Simulation summary

wurtzite zinc sulphide (space group P6$_3$mc) by PBE0@PBE → calculated VBM–CBM gap 3.96 eV; vs experiment: band gap = 3.91 eV (2H, 2 K, gap at Gamma)
ordered In$_{0.5}$Ga$_{0.5}$Se (space group P6$_3$mc), freestanding sheet, 1 layer by HSEsol → calculated VBM–CBM gap 2.44 eV
Heusler LuAu$_2$In, neutral Lu monovacancy, 32-atom cell by r²SCAN → avg. 1NN radial relaxation around the defect (+ outward, − inward) -0.372 angstrom, max. displacement of host atoms 0.372 angstrom
In2Si25C27 (space group R3m), far pair by PBEsol → minimum distance between the two indium atoms 5.400 angstrom
PdNiSi2 (space group P21/m) by MACE-MPA-0 (machine-learned potential) → arithmetic mean of the Voigt and Reuss shear moduli 66.46 GPa, polycrystalline Young's modulus (Hill) 174.9 GPa, VRH Poisson's ratio 0.316, speed of sound (longitudinal, polycrystalline) 6.002 km s⁻¹, transverse wave speed c$_T$ in a polycrystalline solid 3.112 km s⁻¹, Θ$_D$ (elastic) 436.8 K
VO$_2$ (vanadium dioxide), (100)-oriented film, about 11 Å thick by vdW-DF-cx → work function 5.86 eV
CuPt-ordered InAlP2 (space group R3m), (11-20) surface, 4.0 Å film by PBE → ionisation energy 5.96 eV
WO$_2$ (tungsten dioxide) (space group P6$_3$/mmc) by PBE+D3(BJ) → lattice parameter a 2.831 angstrom, c lattice constant 10.04 angstrom, density 10.29 g/cm3, mean nearest-neighbour distance 2.051 angstrom, average distance between W and its 6 nearest neighbours 2.051 angstrom; vs experiment: WO2 (P21/c): density = 10.8 g/cm³
As1 Bi4 Br1 Se3 Te1 (space group Cm) by PBE+D3(BJ) → density 7.619 g/cm3, mean nearest-neighbour distance 2.886 angstrom, lattice parameter a 19.34 angstrom, cell parameter along the b axis 4.185 angstrom, c lattice constant 7.340 angstrom, conventional unit-cell parameter β 96.26 °
InGaAsSb (space group R3m), (11-20) surface, 4.3 Å film by LDA → surface energy σ 0.43 J/m^2
Cd2 Ge1 Li4 O8 Si1 (space group Pm), neutral Cd monovacancy (site 1 of 2), 32-atom cell by PBEsol → net spin magnetization integrated over the cell 2 μ_B, largest local spin magnetic moment μ$_{spin}$ 0.297 μ_B
Ag1 Cu1 Pt1 Zn1 (110) (space group Pmm2), 6.7 Å film by optB88-vdW → D(E) averaged from about 0.2 eV below to about 0.2 eV above E$_F$ 0.425 states/eV per atom
InS (indium monosulfide) (space group P6$_3$/mmc), freestanding sheet, 3 layers by r2SCAN+D3(BJ) → mean nearest-neighbour distance 2.521 angstrom, separation of the outermost nuclei along the surface normal 21.51 angstrom, average interlayer spacing 8.186 angstrom
ordered Sn$_{0.2}$Si$_{0.8}$C (space group P3m1), neutral Si monovacancy (site 3 of 4), 30-atom cell by PBE → avg. 1NN radial relaxation around the defect (+ outward, − inward) 0.242 angstrom, max. displacement of host atoms 0.396 angstrom
Hf1 Se8 Sn3 (space group P$\bar{3}$m1) by SevenNet-l3i5+D3(BJ) (machine-learned potential) → volume 25.8 Å3/atom
Zn2STe (space group R3m), P substituting for S, 1 in 7 by PBE → lattice parameter a 4.073 angstrom, c lattice constant 20.43 angstrom, average distance from the dopant site to its 4 nearest neighbors 2.336 angstrom, relative change in volume per atom -0.476 %